Calculated properties

- Cs2PbBr3Cl (Immm): r2SCAN+rVV10 m*_h,b 0.19 m_0, a-axis hole mass m_h,a 0.28 m_0
- Na2AcIrH8 (P-3m1): r²SCAN hole effective mass in the ab plane 0.41 m_0
- RbK2PbCl5 (Immm): r2SCAN+rVV10 a-axis hole mass m_h,a 0.23 m_0, m*_h,b 2.1 m_0
- HfAt2O7 (Cmcm): r²SCAN m*_h,b 0.35 m_0, a-axis hole mass m_h,a 1.8 m_0, c-axis hole mass m_h,c 8.6 m_0
- Cs5P5Se12 (P-4): r2SCAN+rVV10 hole effective mass in the ab plane 1.1 m_0, c-axis hole mass m_h,c 5.3 m_0
- GaPO4 (I-4): r²SCAN hole effective mass in the ab plane 8.1 m_0, c-axis hole mass m_h,c 12 m_0
- Cs3Mg2Cl7 (I4/mmm): r2SCAN+rVV10 hole effective mass in the ab plane 3.7 m_0, c-axis hole mass m_h,c 46 m_0
- C8H24N6NiO4 (P-1): r2SCAN+rVV10 hole mass 12° off the a-axis 2.3 m_0, hole effective mass m_h* at 18° from the b* axis 7.3 m_0, hole effective mass at 6° from the c* axis 29 m_0
- Mg9Si5 (R32): r²SCAN hole effective mass in the ab plane 0.82 m_0, c-axis hole mass m_h,c 0.15 m_0
- ZnNi3B4O10 (P1): r2SCAN+U hole mass 8° off the a-axis 15 m_0, m*_h (24° off [011]) 20 m_0, m*_h (5° off [11−1]) 45 m_0
- Na4Mg(SCN)6 (P-31c): r²SCAN hole effective mass in the ab plane 11 m_0, c-axis hole mass m_h,c 11 m_0
- Ba14Sn3As12 (R3): r2SCAN+rVV10 hole effective mass in the ab plane 14 m_0, c-axis hole mass m_h,c 10 m_0
- Sr2Cu2HfS5 (C2/m): r²SCAN m*_h,b 0.42 m_0, m_h at 8° to [001] 1.3 m_0, hole mass 8° off the bc-plane normal 2.0 m_0
- SnSe2 (R-3m): r2SCAN+rVV10 hole effective mass in the ab plane 0.90 m_0, c-axis hole mass m_h,c 0.46 m_0
- FeZrBr6 (C2/c): r2SCAN+U+rVV10 a-axis hole mass m_h,a 4.1 m_0, m*_h,b 28 m_0, c-axis hole mass m_h,c 34 m_0
- Cu2CdF8 (I422): r²SCAN hole effective mass in the ab plane 8.0 m_0, c-axis hole mass m_h,c 28 m_0